Task: estimate the HSE06@PBE result for an ultrathin sheet of In5GaTe2Se4.
Answer: electron affinity 3.97 eV

Task: estimate the optB88-vdW result for a thin (110)-oriented layer of CdTe (thickness ≈ 14 Å).
Answer: electron affinity 4.08 eV

Q: What does HSE06 give for the (11-20) surface of GaAl3Sb4 [R3m] (4.4 Å film)?
A: The electron affinity is 3.53 eV.

Task: estimate the HSEsol result for the (11-20) surface of CuYOS [R3m] (11.4 Å film).
Answer: electron affinity 2.14 eV